Simulation summary

AMSET without the carriers' screening of phonons (r2SCAN's bands fitted to HSE06's, with spin-orbit coupling) run on AgInTe4Zn2 [#82], temperature: 600, bands: hse06, carriers: electrons, doping: 19 finished: mobility of electrons at 600 K by AMSET = 297 cm²/(V s), mobility of electrons at 600 K by AMSET along the second-best axis = 300 cm²/(V s), share of polar phonons in the pure crystal's scattering of electrons at 600 K = 94 %, rate at which polar phonons scatter electrons in the pure crystal at 600 K = 41.3 per ps, mobility with 10¹⁹ electrons per cm³ at 600 K by AMSET = 177 cm²/(V s), conductivity with 10¹⁹ electrons per cm³ at 600 K by AMSET = 284 S/cm
r2SCANh run on As2CuGa3Se2 [#115] finished: magnetic moment = 0.0 μB/atom
r2SCAN run on SSi2Th3 [#71], (010)-oriented surface finished: work function = 3.2 eV
r2SCAN, for one domain at 0 K run on AgGaO4Si [#161] finished: size of the longitudinal piezoelectric coefficient d along c = 5.9 pC/N
r2SCAN run on BiCuSr [#194] finished: shear modulus = 32 GPa, Young's modulus = 78 GPa
r2SCAN run on Hf4ZrC4 [I4/m] finished: bulk modulus = 201 GPa
r2SCAN with the coupling to phonons run on Ni3Sn2 [#62] finished: Sommerfeld coefficient γ in r2SCAN = 8.34 mJ/(mol K²)
r2SCAN, from the elastic constants run on F4LaLi [#88] finished: longitudinal sound speed of a polycrystal = 4.91 km/s, shear sound speed of a polycrystal = 2.40 km/s, Debye temperature from the elastic constants = 332 K